First-principles data

When Pt6GaSb in Fm-3m is calculated with PBEsol, the DOS near EF (about ±0.2 eV) is 0.425 states/eV per atom, the modulus of rigidity (Hill average) is 62.64 GPa, the E_Hill is 172.5 GPa, the single-crystal elastic constant C11 is 297.9 GPa, the single-crystal elastic constant C12 is 202.2 GPa and the single-crystal elastic constant C44 is 74.98 GPa.
When CaIr2BP in I4mm is calculated with LDA, the DOS near EF (about ±0.2 eV) is 0.257 states/eV per atom.